hexagonal CdZn₅ [P6̄m2, hexagonal], neutral Zn vacancy (site 2 of 3), 24-atom supercell by DFT-LDA => density of states within about 0.4 eV of the Fermi energy 0.263 states/eV per atom
trigonal Co₂Al [P3̄m1, trigonal], neutral Al vacancy, 36-atom supercell by DFT (PBEsol) => density of states within about 0.4 eV of the Fermi energy 1.052 states/eV per atom, spin polarisation in the vicinity of the Fermi level -52.82 %, net magnetic moment of the simulation cell (spin only) 24.43 μB, maximum local spin moment 1.779 μB
trigonal PdTeSe [P3m1, trigonal], substitutional I impurity at the Te site, 16.7% I substitution by PW91 => density of states within about 0.4 eV of the Fermi energy 0.462 states/eV per atom
orthorhombic TiVCo₂Si₂ [Pmn2₁, orthorhombic] by DFT (PBEsol) => density of states within about 0.4 eV of the Fermi energy 0.808 states/eV per atom
Hf2TaSe6 [P-3m1], Cl substituting for Se (site 2 of 3), 1 in 24 by rev-vdW-DF2 => density of states within about 0.4 eV of the Fermi energy 0.269 states/eV per atom
hexagonal SnSiGe₂ [P6₃mc, hexagonal], (0001) biaxial strain ε∥ = +0.8%, ordered-cell indexing by DFT (PBEsol) => density of states within about 0.4 eV of the Fermi energy 0.083 states/eV per atom
Nb3As [Pm-3n], Ge substituting for As, 12.5% Ge by DFT (PBEsol) => density of states within about 0.4 eV of the Fermi energy 0.768 states/eV per atom
hexagonal molybdenum mononitride [P6₃/mmc, hexagonal], substitutional Bi impurity at the Mo site (site 1 of 2), 1/16 substitution by LAK => density of states within about 0.4 eV of the Fermi energy 0.370 states/eV per atom
NiAl7 [I4/mmm] by WC => density of states within about 0.4 eV of the Fermi energy 0.346 states/eV per atom
Ti3VAl2C2 [P3m1], N substituting for C (next to 3 Ti and 3 V), 25% N by DFT (PBEsol) => density of states within about 0.4 eV of the Fermi energy 0.464 states/eV per atom
Heusler Co2MnGa [Fm-3m], neutral Co vacancy, 32-atom cell by DFT (PBEsol) => density of states within about 0.4 eV of the Fermi energy 0.855 states/eV per atom, spin polarisation in the vicinity of the Fermi level 43.91 %, maximum local spin moment 2.742 μB
trigonal GaBSb₂ [P3m1, trigonal], substitutional Pb impurity at the Ga site, 25% Pb substitution by DFT (PBEsol) => density of states within about 0.4 eV of the Fermi energy 0.228 states/eV per atom
tetragonal Hf₂ZrTi₂N₅ [I4/mmm, tetragonal] by rSCAN => density of states within about 0.4 eV of the Fermi energy 0.355 states/eV per atom
rhombohedral tantalum(IV) sulfide [R3̄m, rhombohedral], substitutional P impurity at the S site (site 1 of 2), 1/16 substitution by DFT-LDA => density of states within about 0.4 eV of the Fermi energy 0.441 states/eV per atom
rhombohedral PbSnSe₂Te [R3m, rhombohedral] by rVV10 => density of states within about 0.4 eV of the Fermi energy 0.501 states/eV per atom
trigonal NbMo₃S₇Se [P3m1, trigonal], neutral S vacancy (site 3 of 7), 36-atom supercell by DFT (PBE) => density of states within about 0.4 eV of the Fermi energy 0.250 states/eV per atom
monoclinic Mg₅Zn [P2/m, monoclinic], substitutional Li impurity at the Zn site, 1/4 substitution by DFT (PBEsol) => density of states within about 0.4 eV of the Fermi energy 0.369 states/eV per atom
rock-salt zirconium mononitride, substitutional C impurity at the N site, 6.25% C substitution by DFT-LDA => density of states within about 0.4 eV of the Fermi energy 0.321 states/eV per atom
trigonal Sn₂GeGa₅ [P3m1, trigonal], substitutional As impurity at the Ga site (next to 7 Ga), 5% As substitution by DFT (PBEsol) (remark: doubtful: differences from other cells or methods may come from unequal k-meshes, smearings or other settings) => density of states within about 0.4 eV of the Fermi energy 0.388 states/eV per atom
monoclinic Ta₅NbN₆ [Pm, monoclinic] by DFT (r2SCAN) => density of states within about 0.4 eV of the Fermi energy 0.102 states/eV per atom
bcc molybdenum, Pb on a lattice site, 1/32 substitution by DFT (PBE) => density of states within about 0.4 eV of the Fermi energy 0.636 states/eV per atom
trigonal WTiMoS₆ [P3m1, trigonal], substitutional As impurity at the S site (site 5 of 6), 4.17% As substitution by rev-vdW-DF2 => density of states within about 0.4 eV of the Fermi energy 0.312 states/eV per atom
hexagonal KAu₄In₆ [P6̄m2, hexagonal], substitutional Cd impurity at the In site (4-fold site), 8.33% Cd substitution by DFT (PBEsol) => density of states within about 0.4 eV of the Fermi energy 0.349 states/eV per atom
Al2Cu [Cmcm] by DFT (r2SCAN) => density of states within about 0.4 eV of the Fermi energy 0.329 states/eV per atom